DFT results

crystal & case & theory & remark & result \\
\hline
adsorbed SiFCH3 on the Si termination of C49-TiSi2(021) (indexed with a < c < b) & - & rev-vdW-DF2 & - & net adsorbate charge (Bader partitioning of the electron density) 0.09 e; adsorption-induced work function change at a coverage of one adsorbate per 1.36 nm² -0.21 eV; maximum harmonic vibrational wavenumber of the adsorbate 3037 1/cm \\
atomic H adsorbed on Si(111), with one CH3 on each top Si atom & coverage 0.87 per nm² & r2SCAN+rVV10 & the gap nearly closes, so it's sensitive to the cell and method; at best metastable, as a reacted form is lower in r2SCAN+rVV10; a bond of the surface opens; some Bader basins are ill defined & Bader net charge on the adsorbed molecule or its fragments -0.73 e \\
NF3 on clean Ge(100)-p(2×2) with buckled dimers & coverage 0.78 per nm², intact & r2SCAN+rVV10 & at best metastable, as a reacted form is lower in r2SCAN+rVV10 & Bader net charge on the adsorbed molecule or its fragments -0.02 e; adsorption-induced vacuum level shift -0.17 eV \\
AlEt3 adsorbed on bare NiAl(110) & coverage 1.08 per nm², intact & r2SCAN+rVV10 & - & Bader net charge on the adsorbed molecule or its fragments -0.18 e; adsorption-induced work function change -0.35 eV \\
adsorbed cyclo[C(C)CHCHCHCH] on the Ni-terminated δ-Ni2Si(100) surface (axes b < a < c) & - & rev-vdW-DF2 & - & net adsorbate charge (Bader partitioning of the electron density) -0.90 e; adsorption-induced work function change at a coverage of one adsorbate per 1.05 nm² -0.44 eV; maximum harmonic vibrational wavenumber of the adsorbate 3135 1/cm \\
Ru(acac)2* on the Ru(10-11) surface & acac: acetylacetonate & rev-vdW-DF2 & - & net adsorbate charge (Bader partitioning of the electron density) -1.18 e; adsorption-induced work function change at a coverage of one adsorbate per 1.59 nm² -0.88 eV; maximum harmonic vibrational wavenumber of the adsorbate 3054 1/cm \\
adsorbed HI on tetragonal MoSi2(112) (Si termination, 14.5 O/nm² preadsorbed) & 1.24 nm² cell & rev-vdW-DF2 & the surface itself rearranges; the layer has a lower arrangement that the search missed; may include a further rebuilding of the surface & net adsorbate charge (Bader partitioning of the electron density) 0.19 e; work function change upon adsorption, ΔΦ -0.91 eV; maximum harmonic vibrational wavenumber of the adsorbate 2090 1/cm \\
Pt(MeCp)Me3 adsorbed on fluorinated monoclinic HfO2(001), with 7.6 bridging F per nm² & coverage 0.95 per nm², intact & r2SCAN+rVV10 & one of several forms of this termination; the surface is metastable, as it has a lower form & Bader net charge on the adsorbed molecule or its fragments 0.11 e; adsorption-induced vacuum level shift -0.63 eV \\